When missing O atom near the interface of amorphous HfO$_2$ with amorphous InGa$_3$Zn$_2$O$_8$ (2.5 Å into the amorphous InGa3Zn2O8 from interface 1, total charge 0, reaction: the O vacancy + H2 → 2 H on its cations) is calculated with RPBE (remark: one path at one site in one model; not checked against measurements), the forward reaction barrier is 1.54 eV, the reverse barrier is 1.20 eV and the reaction energy ΔE$_r$ (E$_{FS}$ − E$_{IS}$) is 0.34 eV. When a near-interface C dangling bond with three Si back-bonds at SiO$_2$/4H-SiC(11$\bar{2}$0) (0.8 Å into the 4H-SiC from interface 1, total charge 0, reaction: C• + H2 → C-H + H) is calculated with hybrid DFT (HSE06) (remark: one path at one site in one model; this method missed its lab check), the forward reaction barrier is 0.33 eV, the reverse barrier is 0.47 eV and the reaction energy ΔE$_r$ (E$_{FS}$ − E$_{IS}$) is -0.14 eV. We ran HISS on an O vacancy near the interface of amorphous SiO2 on amorphous InGaZnO4 (2.2 Å into the amorphous InGaZnO4 from interface 2, total charge 0, reaction: the O vacancy + H2 → 2 H on its cations) (remark: one path at one site in one model; not checked against measurements) and found that its forward reaction barrier is 0.92 eV. We ran r2SCAN+rVV10 on a Si dangling bond (backed by two Si and one Ge, a centre of the Pb family) near the interface of SiO2 on Si0.75Ge0.25(001) strained to Si (0.9 Å into the Si0.75Ge0.25 from interface 1, total charge 0, reaction: Si• + H2 → Si-H + H) (remark: one path at one site in one model; the released atom ends up bonded, not free; the same calculation in HSE06 missed its lab check) and found that its forward reaction barrier is 1.13 eV. When a normally bonded Si-Si pair close to the interface in SiO$_2$-on-Si(001) model 3 (1.6 Å into the Si from interface 1, total charge 0, reaction: Si-Si + H2 → Si-H + H-Si) is calculated with hybrid DFT (HSE06) (remark: one path at one site in one model; the reactants have a lower arrangement; not checked against measurements), the forward reaction barrier is 1.71 eV and the reaction energy ΔE$_r$ (E$_{FS}$ − E$_{IS}$) is 0.02 eV. When an O vacancy near the interface of orthorhombic Hf0.5Zr0.5O2(100) on amorphous SiO2 (5.0 Å into the amorphous SiO2 from interface 1, total charge 0, reaction: Si-Si + H2 → Si-H + H-Si) is calculated with hybrid DFT (HSE06) (remark: one path at one site in one model; may include a change elsewhere in the stack; not checked against measurements), the forward reaction barrier is 2.09 eV, the reverse barrier is 2.81 eV and the reaction energy ΔE$_r$ (E$_{FS}$ − E$_{IS}$) is -0.72 eV. When missing O atom near the interface of amorphous HfO$_2$ with amorphous SiO$_2$ (5.5 Å into the amorphous HfO2 from interface 1, total charge +2, reaction: H in the O vacancy + H on a nearby anion → the vacancy + H2) is calculated with hybrid DFT (HSE06) (remark: one path at one site in one model; not checked against measurements), the forward reaction barrier is 1.05 eV. We ran DFT (r2SCAN) on a regular Al-O bond near the interface of amorphous Al2O3 on amorphous InGaZn4O7 (1.3 Å into the amorphous Al2O3 from interface 2, total charge 0, reaction: Al-O + H2 → Al-H + H-O) (remark: one path at one site in one model; more than one step, with one saddle converged; not checked against measurements) and found that its forward reaction barrier is 2.49 eV and its reverse barrier is 0.46 eV. We ran HISS on ordinary In–O bond in the vicinity of the interface of amorphous Al$_2$O$_3$ on amorphous InGaZnO$_4$ (2.0 Å into the amorphous InGaZnO4 from interface 1, total charge 0, reaction: In-O + H2O → In-OH + H-O) (remark: one path at one site in one model; the bonds that change differ from those named; not checked against measurements) and found that its forward reaction barrier is 0.28 eV, its reverse barrier is 0.48 eV and its reaction energy ΔE$_r$ (E$_{FS}$ − E$_{IS}$) is -0.20 eV. When a Si dangling bond (backed by two Si and one Ge, a centre of the Pb family) near the interface of SiO2 on Si0.5Ge0.5(001) strained to Si (0.9 Å into the Si0.5Ge0.5 from interface 1, total charge +1, reaction: Si-H + H on an anion → bare Si + H2) is calculated with HISS (remark: one path at one site in one model; the reactants have a lower arrangement; the same calculation in HSE06 missed its lab check), the forward reaction barrier is 0.74 eV and the reaction energy ΔE$_r$ (E$_{FS}$ − E$_{IS}$) is 0.56 eV. We ran HISS on defect-free O site near the all-amorphous interface of HfO$_2$ on In$_2$O$_3$ (5.4 Å into the amorphous HfO2 from interface 1, total charge +1, reaction: O-H → H on another O, sought towards the channel's middle) (remark: one path at one site in one model; not checked against measurements) and found that its forward reaction barrier is 0.51 eV, its reverse barrier is 0.89 eV and its reaction energy ΔE$_r$ (E$_{FS}$ − E$_{IS}$) is -0.38 eV. When missing O atom near the interface of amorphous HfO$_2$ with amorphous InGaZnO$_4$ (6.7 Å into the amorphous InGaZnO4 from interface 2, total charge +2, reaction: H in the O vacancy + H on a nearby anion → the vacancy + H2) is calculated with hybrid DFT (HSE06) (remark: one path at one site in one model; the reactants have a lower arrangement; not checked against measurements), the forward reaction barrier is 1.26 eV and the reaction energy ΔE$_r$ (E$_{FS}$ − E$_{IS}$) is 1.24 eV. We ran hybrid DFT (HSE06) on a missing O atom near the interface of noncrystalline Al$_2$O$_3$ with the β-Ga$_2$O$_3$($\bar{2}$01) surface (1.4 Å into the amorphous Al2O3 from interface 1, total charge +1, reaction: H in the O vacancy → the vacancy + H on a nearby anion) (remark: one path at one site in one model; not checked against measurements) and found that its forward reaction barrier is 2.84 eV. We ran HISS on defect-free O site near the all-amorphous interface of HfO$_2$ on InGaZn$_4$O$_7$ (0.9 Å into the amorphous InGaZn4O7 from interface 2, total charge +1, reaction: O-H → H on another O, sought towards the channel's middle) (remark: one path at one site in one model; not checked against measurements) and found that its forward reaction barrier is 0.15 eV, its reverse barrier is 0.35 eV and its reaction energy ΔE$_r$ (E$_{FS}$ − E$_{IS}$) is -0.20 eV. We ran RPBE on a Ga dangling bond (backed by three N) near the interface of SiO2 on the polar faces of GaN (0.7 Å into the GaN from interface 1, the Ga face, (0001), of GaN against SiO2, total charge 0, reaction: among the atoms of Ga• + HCl, a step that breaks O-H and forms Ga-Cl) (remark: one path at one site in one model; a more direct path may be much lower; a doubtful saddle; no saddle lies above both ends; not checked against measurements) and found that its forward reaction barrier is 1.04 eV. We ran HISS on ordinary Zn–O bond in the vicinity of the interface of amorphous HfO$_2$ on amorphous In$_3$GaZn$_2$O$_8$ (0.4 Å into the amorphous HfO2 from interface 2, total charge 0, reaction: Zn-O + H2 → Zn-H + H-O) (remark: one path at one site in one model; the bonds that change differ from those named; not checked against measurements) and found that its forward reaction barrier is 1.07 eV, its reverse barrier is 1.00 eV and its reaction energy ΔE$_r$ (E$_{FS}$ − E$_{IS}$) is 0.07 eV. We ran RPBE on a near-interface Si dangling bond with three N back-bonds at Si$_3$N$_4$ on both polar faces of GaN (1.0 Å into the amorphous Si3N4 from interface 2, the N face, (000-1), of GaN against Si3N4, total charge 0, reaction: Si-H + H2O → Si-OH + H2) (remark: one path at one site in one model; not checked against measurements) and found that its forward reaction barrier is 1.74 eV, its reverse barrier is 1.38 eV and its reaction energy ΔE$_r$ (E$_{FS}$ − E$_{IS}$) is 0.36 eV. We ran LC-ωPBE on near-interface Si dangling bond (back bonds: 2 Si, 1 O) in a HfO$_2$/SiO$_2$/Si(001) stack (0.6 Å into the Si from interface 1, the upper (001) face of Si against SiO2, total charge 0, reaction: Si• + HCl → Si-Cl + H) (remark: one path at one site in one model; the released atom ends up bonded, not free; not checked against measurements) and found that its forward reaction barrier is 0.68 eV. We ran hybrid DFT (HSE06) on a regular Si-O bond near the interface of HfO2/SiO2 on Si0.75Ge0.25(001) strained to Si (0.5 Å into the amorphous SiO2 from interface 1, the upper (001) face of Si0.75Ge0.25 against SiO2, total charge 0, reaction: Si-O + NH3 → Si-NH2 + H-O) (remark: one path at one site in one model; may include a change elsewhere in the stack; not checked against measurements) and found that its forward reaction barrier is 3.09 eV. When N vacancy close to the Si(001)/Si$_2$N$_2$O interface (0.2 Å into the Si from interface 1, total charge +1, reaction: the N vacancy + H2 → 2 H on its cations) is calculated with DFT (r2SCAN) (remark: one path at one site in one model; not checked against measurements), the forward reaction barrier is 1.07 eV, the reverse barrier is 2.45 eV and the reaction energy ΔE$_r$ (E$_{FS}$ − E$_{IS}$) is -1.38 eV.